DFT results

CH3CHCH2* → CH2CHCH2* + H* on Ru(0001)
functional: harmonic transition-state theory on rev-vdW-DF2
remark: this method missed its lab check on barriers
log10(kf/s⁻¹) at 200 °C: 10.1
log10(kf/s⁻¹) at 300 °C: 10.7
log10(kf/s⁻¹) at 400 °C: 11.1
log10 kb (s⁻¹ per site, unit coverages) at 300 °C: 6.4
log10 γ at 300 °C, γ = reaction probability per gas-surface collision: 0.0

decomposition of surface-bound MoO2Br2 to surface-bound MoOBr2 and O on Mo(110) with 7.1 coadsorbed NH per nm², supercell area of 1.12 nm²
functional: harmonic transition-state theory on optB88-vdW//rev-vdW-DF2
remark: the same calculation in rev-vdW-DF2 missed its lab check on clean surfaces' barriers; the layer rearranges into a higher form than its reference, and a lower one may exist; the layer has a lower arrangement that the search missed; the search may have missed a lower arrangement of the layer; may be too fast, as any rise to the separated fragments isn't counted
log10(kf/s⁻¹) at 200 °C: 8.0
log10(kf/s⁻¹) at 300 °C: 8.8
log10(kf/s⁻¹) at 400 °C: 9.4